First-principles data

Crystal & Symmetry & Functional & Remark & Result \\
\hline
Pt2Ni3 & I4/mmm & EAM (force field) & - & incompressibility 197 GPa \\
Mn3Ru4Zn & R-3m & PBEsol & without LO-TO splitting & ω_max(Γ) 254 cm^-1 \\
CrB-type VB & - & PBEsol+DMFT & - & largest screened d-shell local moment in the paramagnetic phase 0.071 Bohr magnetons; largest instantaneous d-shell moment m_inst 1.764 Bohr magnetons; quasiparticle mass enhancement 1/Z 1.178 \\
tetragonal CsPbBr3 & - & HSE06 & - & calculated bandgap 2.52 eV \\